formula & space group & case & functional & remark & E − E$_{bulk}$ per atom at 0 K [eV per atom] & effective surface energy γ$_{eff}$ at 0 K (excess energy per nominal area) [J/m²] \\
\hline
hafnium nitride (HfN) & Fm$\bar{3}$m & free-standing [110] nanowire (d = 1.28 nm), 36 atoms/cell, cell formula Hf$_{18}$N$_{18}$ & r²SCAN & not checked against measurements; magnetic here, unlike the bulk, perhaps spuriously & 0.546 & 2.45 \\
intermetallic Al$_3$Ir & P6$_3$/mmc & free-standing [10$\bar{1}$0] nanowire (d = 0.46 nm), 8 atoms/cell, cell formula Al$_6$Ir$_2$ & r²SCAN & not checked against measurements; partly reconstructed from the ideal cut; magnetic here, unlike the bulk, perhaps spuriously & 1.523 & 1.83 \\
platinum dialuminide (PtAl$_2$) & Fm$\bar{3}$m & isolated 0.21 nm thick (110) slab, 1-atomic-layer slab & r²SCAN & not checked against measurements & 1.556 & 1.52 \\
intermetallic Al$_3$Hf & I4/mmm & free-standing [100] nanowire (d = 0.81 nm), D0₂₂ structure, 12 atoms per repeat, Al$_9$Hf$_3$ & RPBE on rescaled r²SCAN geometries & not checked against measurements & 0.974 & 1.82 \\